First-principles data

DFT (LDA) gives InGaN2 (indium gallium nitride) (P4/mmm) (remark: doubtful: it includes the strain energy of another functional's geometry) an E_mix (ref. GaN and InN, both Fm-3m) of 123.9 meV atom⁻¹.